Simulation summary

According to r²SCAN, an H atom (neighbours Zn at 1.65 Å (which has 3 O), Zn at 1.82 Å (4 O), In at 2.43 Å (5 O); nearest O at 2.50 and 2.65 Å) at an O vacancy holding one H (charge 0; as H on metal; the missing O was bonded to 1 In, 1 Ga and 1 Zn; nearest metals Zn at 1.8 Å, Ga at 1.8 Å, In at 2.5 Å, Ga at 3.1 Å and Zn at 3.2 Å) in non-crystalline In–Ga–Zn oxide with [In]:[Ga]:[Zn] = 1:3:2 (remark: not checked against measurements; a learned potential made the glass; this form is never the stable one in HSE06) has an isotropic ¹H HFCC of 116 MHz, a smallest-magnitude principal value of the ¹H hyperfine tensor of 112 MHz, an intermediate-magnitude principal value of the ¹H hyperfine tensor of 113 MHz and a principal value of A(¹H) with the largest magnitude of 123 MHz.